Calculated properties

compound	space group	system	functional	remark	result
non-crystalline Al₂O₃ carrying 7.2 OH per nm² of surface	-	surface O atom (bonded to H and Al, and to Hf of the adsorbate; 0.5 Å below the adsorbate-free surface's top heavy atom) beside reacted Hf(NEtMe)4 (turned into C12H33HfN4 (with H from the slab, on O)), coverage 0.45 × 10¹⁴ cm⁻²	HSE06 ΔSCF on r²SCAN+rVV10 geometries	its lab check passed, but had no case like this; one small patch, and a learned potential made the glass; the surface is metastable, as it has a lower form; other products may be lower	oxygen 1s ionisation energy referred to the adsorbate-free surface's vacuum level after calibration against a single measured line 537.03 eV; O 1s binding energy shift relative to the substrate peak 1.03 eV
pristine iridium (111) substrate	-	Ir atom (bonded to 6 C, and to 3 Ir of the surface) of intact adsorbed (1,3-cyclohexadiene)(methylcyclopentadienyl)iridium, coverage 0.98 × 10¹⁴ cm⁻²	r²SCAN on r²SCAN+rVV10 geometries	partly dissociated, with a bond stretched by over 18%	atoms-in-molecules (AIM) charge on Ir in the ground state 0.37 e; net Bader charge of the core-ionized iridium atom, core-hole charge included 0.18 e; number of electrons gained by the adsorbate on core-hole formation from Bader analysis, which overestimates the charge transfer 1.01
SiI2N(C(CH3)(NCH3))(CH3) adsorbed on Ru/Si-terminated CsCl-type RuSi(110)	-	-	rev-vdW-DF2	-	Bader net charge Q_ads -0.27 e; ΔΦ (after minus before adsorption) at one adsorbate per 0.97 nm² -1.15 eV; highest adsorbate normal-mode frequency (harmonic approximation) 3086 cm⁻¹
oxygen-deficient La-doped rutile TiO₂ (2 Ti-site La and 1 O vacancy in 12 f.u.)	-	stress-free P1 structure, lowest-energy arrangement identified	r²SCAN+rVV10	not checked against measurements; the rutile cell is probably only metastable; the rutile cell is partly reconstructed; the rutile cell can't hold a distortion that may lower it	average Ti bond length 1.912 Å; shortest Ti bond length 1.743 Å; effective number of nearest neighbors around Ti 5; maximum titanium offset with respect to its site in the ideal structure 0.98 Å; average La bond length 2.461 Å; shortest La bond length 2.287 Å
hydroxylated α-cristobalite SiO₂(101) (single silanols, 4.9 OH/nm²)	-	N atom (in C2H6NSi; bonded to 2 C and Si; accepting an H bond from O) of the adsorbed product of the step O-SiH(NMe2)2* → O-SiH(NMeCH2)* + HNMe2 (earlier: SiH(NMe2)3 binds at O-H and loses NMe2 as HNMe2), coverage 0.61 × 10¹⁴ cm⁻²	PBEsol ΔSCF on r²SCAN+rVV10 geometries	not checked against measurements; the product may have lower forms	EB(N 1s) − EB(N 1s, N bonded to 2 C and Si in gas-phase SiH(NMe2)3) 0.69 eV
C	Fd3̄m	cleavage fracture on (110) planes, 2.52 Å × 7.12 Å simulation cell, separated along a stepped cut	r²SCAN	not checked against measurements	work of cleavage into two relaxed surfaces with the energetically most favourable structure found at the r2SCAN level 9.75 J/m2
gaseous GaMe2(CH2tBu)⁻	-	doublet, anion of: dimethyl(neopentyl)gallium	ωB97X-D3(BJ)	the ion is at best metastable	length of the shortest bond between central Ga and ligand C 2.038 Å; maximum centre-to-ligand Ga–C distance 2.052 Å; smallest angle between two Ga–C bonds at the same Ga atom 107 deg; widest C–Ga–C angle 110 deg
the aqueous cleavage of the Si-Br bond of SiH(SiH3)2-Br (a cluster model of silicon after a halogen's etch) by acid hydrolysis with H3O⁺	-	3 further explicit waters, etchant at 1 mol/L, associative path	r²SCAN-D4/SMD//B3LYP-D4	this method missed its lab check; the change with temperature is unreliable; probably too high, as the hydronium must stay beside the bond	log₁₀(k_TST/s⁻¹) per bond (80 °C, [etchant] = 1 M) 3.1; log₁₀(k_TST/s⁻¹) per bond (160 °C, [etchant] = 1 M) 3.1
Si2N2O	Cmc21	N on O's site, charge 0, spin 1/2, about Cs symmetry, nucleus: N with 3 Si at 1.72 to 1.73 Å, 2.76 Å from the atom with the most spin, mean of 2 alike	r²SCAN on HSE06 geometries	-	¹⁴N NQCC -1.89 MHz; spin-up minus spin-down electron count in the atom's Voronoi cell 0.036 electrons
BHCl* dissociation to BCl* + H* at the (111) surface of copper	-	-	harmonic transition-state theory on optB88-vdW//rev-vdW-DF2	the same calculation in rev-vdW-DF2 missed its lab check on barriers	log₁₀ of the forward rate constant kf (s⁻¹) at 200 °C 9.5; log₁₀ of the forward rate constant kf (s⁻¹) at 300 °C 10.1; log₁₀ of the forward rate constant kf (s⁻¹) at 400 °C 10.6; log10 of the reverse rate coefficient in s⁻¹ per surface site at 300 °C, for unit coverages of the reacting species 9.8
SiN adsorbed on Si-terminated TiSi₂(111) (Strukturbericht C54)	-	-	rev-vdW-DF2	-	minimum adsorbate–surface N–Si distance 1.77 Å; minimum adsorbate–surface N–Ti distance 2.10 Å; shortest bond from adsorbate Si to surface Si 2.55 Å; minimum adsorbate–surface Si–Ti distance 2.77 Å; adsorbate N–Si bond length 1.80 Å
1T-HfS2	P-3m1	In on Hf's site	HSE06 + a hydrogenic model with r²SCAN's band mass	not converged with the cell's size; not checked against measurements	trap level Et − Ev (-/0) 0.03 eV; trap depth Ec − Et (-/0) 1.80 eV